First-principles data

compound, symmetry, system, functional, remark, single stable charge state of the dopant [e]
Al3InAs4, P-43m, "interstitial K atom, ordered phase of the alloy", r2SCAN with HSE06 band edges, the carriers may be the host's own; a lower state may be missing; a further charge may be stable, 1
Ga3AlP4, P-43m, "In on Ga's site, an ordered alloy", HSE06, -, 0.00
rocksalt PbS, -, Ge substitutional on Pb, HSE06, this method missed its lab check, 0.00
AlGaSb2, P-4m2, "P substitutional on Sb, ordered phase of the alloy", HSE06, -, 0.00